First-principles data

Compound  System  Functional  Remark  Shortest bond length Hf-O [Å]  Longest bond length Hf-O [Å]  Bond length Hf-Cl (to the adsorbate) [Å]
hydroxylated monoclinic HfO2(-111) surface (2.3 terminal OH/nm², 2.3 bridging OH/nm²)  surface Hf atom (bonded to 6 O, and to Cl of the adsorbate; 1.8 Å below the adsorbate-free surface's top heavy atom) beside the adsorbed product of the step O-HfCl3* + H2O → O-HfCl2(OH)* + HCl (earlier: HfCl4 binds at O-H and loses Cl as HCl), adsorbate coverage of 0.76 per nm²  r2SCAN+rVV10  the product may have lower forms  2.05  2.29  2.76